Calculated properties

With B3LYP-D4/C-PCM with no outer waters, we obtain for the aqueous [Ag(C3H2O4)(H2O)2]⁻ ion (roughly seesaw, singlet, ligand bound by 2 carboxyl O; ligand, in any protonation state: malonate) a d(O–H) of the most positively charged hydrogen of 0.971 Å, a zero-point vibrational energy of 263.9 kJ mol⁻¹ and a number of atoms coordinated to Ag of 4. With PBEsol on r2SCAN geometries, we obtain for substitutional Zr solute on the Ru site at a coherent (10-11) twin boundary in Ru [P63/mmc] (remark: not checked against measurements; the reference site may not be converged) a segregation energy E_seg at the fault-plane site with the smaller atomic volume, negative if segregation is favourable of 0.292 eV and a ΔE_seg (most favorable site near the fault, negative = segregation favored) of -0.606 eV. With r2SCAN, we obtain for a Bi_In center in InP (neutral charge state) an off-center displacement of Bi of 0.00 Å. With transition-state theory on HSE06-D3(BJ)//r2SCAN+rVV10, we obtain for bis(cyclopentadienyl)dihydridomolybdenum adsorbed on a full inhibitor layer of aniline (bound by aniline + OH* → C6H6N* + H2O; 4.5 per nm²) on amorphous Al2O3 with 7.2 OH per 100 Å² of surface (lateral cell area: 1.11 nm²) (remark: not checked against measurements; one patch of a glass that a learned potential made; the slab has a lower form; with estimated vibrations) a lg(k_des/s⁻¹), molecular desorption, T = 150 °C of 11.9 and a lg(k_des/s⁻¹), molecular desorption, T = 250 °C of 12.9. Calculations on the reaction SnH4(g) + H* → SnH3* + H2(g) (exchange with a surface group; the molecule's Sn atom gives one of its own H atoms to the leaving group, and takes the surface's) at a surface Si atom on H-covered Si(110) (1.25 nm² slab cell) with r2SCAN+rVV10 yield a r(Sn-Si), bond formed, in the product geometry of 2.59 Å and a r(Sn-H), bond formed, in the product geometry of 1.72 Å. With r2SCAN ΔSCF on r2SCAN+rVV10 geometries, we obtain for a surface Ir atom (bonded to 9 Ir, and to N of the adsorbate; 1.2 Å below the adsorbate-free surface's top heavy atom) beside intact adsorbed NH3 on p(2×2)-O/Ir(111) (0.25 ML, fcc hollow) (adsorbed at an areal density of 0.98/nm²) an E_B(Ir 4f7/2) (E_F = 0, calibrated to one experimental line) of 60.57 eV, an Ir 4f7/2 binding energy shift relative to the substrate peak of -0.24 eV, an Ir 4f7/2 initial-state shift vs. the substrate line of -0.37 eV and a final-state relaxation term in BE(Ir 4f7/2) − BE(substrate Ir 4f7/2) of 0.13 eV. With transition-state theory on optB88-vdW//r2SCAN+rVV10, we obtain for butylphosphonic acid adsorbed on amorphous HfO2 with 6.7 OH per 100 Å² of surface (lateral cell area: 1.19 nm²) (remark: not checked against measurements; one patch of a glass that a learned potential made) an Arrhenius E_a for molecular desorption at 250 °C of 2.15 eV, a lg(k_des/s⁻¹), molecular desorption, T = 150 °C of -4.8, a lg(k_des/s⁻¹), molecular desorption, T = 250 °C of 0.1, a lg(k_des/s⁻¹), molecular desorption, T = 350 °C of 3.4 and a lg(k_des/s⁻¹), molecular desorption, T = 450 °C of 5.8. Calculations on an In atom (bonded to 5 O; 3.73 Å from the defect) at interstitial H (charge -1; as H on metal; nearest metals Zn at 1.6 Å, Zn at 1.8 Å, Ga at 3.0 Å, Zn at 3.4 Å and Zn at 3.4 Å) in amorphous InGaZnO4 cooled from the melt at 3 K/ps with r2SCAN (remark: such values missed their lab check, which had only other elements; a learned potential made the glass; usually not the lowest form at this charge; includes a lasting rearrangement of the glass) yield a C_Q(¹¹⁵In) of 211 MHz and a η (EFG) of 0.83.